- As1 Pt1 Sc1 (Pnma, #62): r²SCAN+rVV10 enthalpy of formation -1.20 eV atom⁻¹
- C1 Mo2 Nb3 (P4/nmm, #129), spin-paired calculation: DFT-r2SCAN mean atomic volume 14.9 Å³/atom
- Ni1 O6 Si1 W1 (Pna2$_1$, #33): r²SCAN+U (remark: the magnetic order is undecided) site magnetic moment (max.) 1.68 μB, magnetic polarization J 0.24 T, energetic preference for ferromagnetism over the lowest-lying alternative ordering 0.0 meV per magnetic atom
- Sr1 W3 (P-3m1, #164): DFT-r2SCAN enthalpy of formation 0.05 eV atom⁻¹
- AgCu3Ni2Ge2S8 (P2), double counting: fixed, bands: r2scan, kelvin: 600: r²SCAN+DMFT at 600 K with a fixed double counting, paramagnetic charge gap of the paramagnetic DMFT solution 0.0 eV, largest long-lived local moment along one axis in paramagnetic DMFT 0.70 μB, maximum instantaneous local moment along a single axis (DMFT) 1.10 μB
- CsRb3Au4 (Pmm2): DFT-r2SCAN calculated energy band gap 0.27 eV
- Co2 Cu3 (R-3m, #166): DFT-r2SCAN (remark: the magnetic order is undecided) site magnetic moment (max.) 1.91 μB, magnetic polarization J 0.00 T, abs((N_↑ − N_↓)/(N_↑ + N_↓)) at E$_F$ 0.00 %, energetic preference for ferromagnetism over the lowest-lying alternative ordering -3.6 meV per magnetic atom
- LiMn2Ga (F-43m), (331) surface: DFT-r2SCAN surface energy σ 1.41 J/m²
- Co7Ge (C2/m), double counting: fixed, bands: pbesol, kelvin: 600: PBEsol+DMFT at 600 K with a fixed double counting DMFT magnetic-ion character of the band-edge states (lesser of the two edge values, 0 if there is no gap or a broad band defines it) 0.00 %
- Mn1 Nb3 P4 (P6$_3$/mmc, #194): r²SCAN+rVV10 site magnetic moment (max.) 3.25 μB, magnetic polarization J 0.00 T, abs((N_↑ − N_↓)/(N_↑ + N_↓)) at E$_F$ 0.00 %, energetic preference for ferromagnetism over the lowest-lying alternative ordering -7 meV per magnetic atom
- Hf3Fe2Rh3Sn3 (Imm2): DFT-r2SCAN ρ$_{calc}$ 11.34 g/cm³, E$_{hull}$ (compound itself excluded from the hull) 35 meV atom⁻¹, atomization energy per atom 5.55 eV atom⁻¹, density of states at the Fermi energy 0.54 per eV per atom
- As2 Ba1 Mn2 (I4/mmm, #139): DFT-r2SCAN enthalpy of formation -0.99 eV atom⁻¹
- Ti2AlN (P63/mmc), (10-11) surface: DFT-r2SCAN surface energy σ 2.11 J/m²
- Ba2 Ni1 O12 Te3 (R-3m, #166), (0001) surface: r²SCAN+U surface energy σ 0.91 J/m²
- Mg1 O6 Os2 (P321, #150): DFT-HSE06 mean atomic volume 10.2 Å³/atom
- Ba3Ni2O5 (P4/mmm): r²SCAN+U calculated energy band gap 0.21 eV
- Mn3 O6 W1 (R-3, #148): r²SCAN+U ρ$_{calc}$ 6.18 g/cm³
- CoNiGe (P63/mmc), (0001) surface: DFT-r2SCAN (remark: perhaps lowered by a distortion) surface energy σ 1.41 J/m²
- Ga1 N2 Ti3 (P6$_3$/mmc, #194): PBEsol+DMFT at 600 K DMFT magnetic-ion character of the band-edge states (lesser of the two edge values, 0 if there is no gap or a broad band defines it) 0.00 %
- Co15 Ni2 Pd1 (P-31m, #162): DFT-r2SCAN site magnetic moment (max.) 2.11 μB, magnetic polarization J 1.77 T, abs((N_↑ − N_↓)/(N_↑ + N_↓)) at E$_F$ 59 %, energetic preference for ferromagnetism over the lowest-lying alternative ordering 55 meV per magnetic atom
- Fe4 Mn3 Pd1 (Fmmm, #69), (110) surface: DFT-r2SCAN surface energy σ 1.98 J/m²
- Cu3 O4 Sr1 (Cmmm, #65): r²SCAN+U ρ$_{calc}$ 5.34 g/cm³, E$_{hull}$ (compound itself excluded from the hull) 24 meV atom⁻¹
- Y2BeAl2O7 (P-421m), (301) surface: DFT-r2SCAN surface energy σ 1.43 J/m²
- Ag2 Rh1 Se5 Si1 (P-1, #2): r²SCAN+rVV10 magnetization M 0.00 μB per atom
- perovskite MgGeO3 (Pnma): DFT-r2SCAN ρ$_{calc}$ 5.25 g/cm³, E$_{hull}$ (compound itself excluded from the hull) 100 meV atom⁻¹, atomization energy per atom 5.07 eV atom⁻¹ [measured: MgGeO3 (ilmenite, R-3): density = 4.97 g/cm³]
- Nb1 Tc2 (I4/mmm, #139), (103) surface: DFT-r2SCAN workfunction 4.57 eV
- B2 H2 O5 Sr1 (P2$_1$, #4): r²SCAN+rVV10 ρ$_{calc}$ 3.64 g/cm³, E$_{hull}$ (compound itself excluded from the hull) 49 meV atom⁻¹, atomization energy per atom 5.72 eV atom⁻¹
- Bi2 I1 (Cmcm, #63): r²SCAN+rVV10 enthalpy of formation -0.19 eV atom⁻¹
- C40 VSi$_2$ (P6$_2$22, #180), (21-31) surface: DFT-r2SCAN surface energy σ 2.22 J/m²
- B1 Ba2 Be2 C6 Cs1 O18 (I-42d, #122): DFT-HSE06 enthalpy of formation -2.04 eV atom⁻¹
- ScHf(CN2)2N (P21/m): r²SCAN+rVV10 calculated minimum direct band gap 2.81 eV
- Ba1 Mn2 N2 (Pnma, #62): DFT-HSE06 calculated energy band gap 1.36 eV